## Al₃Sc intermetallic (Pm3̄m), randomly distributed Nb_Sc substitutional defects, 5.8 per 100 lattice sites, or 23% of the Sc sites
DFT (PBEsol) results
typical nearest-neighbor distance d(Nb–Nb): 4.07 angstrom
typical d_NN(Nb→Sc): 4.02 angstrom
typical d_NN(Nb→Al): 2.83 angstrom
typical nearest-neighbor distance d(Sc–Sc): 4.03 angstrom
typical d_NN(Sc→Al): 2.85 angstrom
typical nearest-neighbor distance d(Al–Al): 2.84 angstrom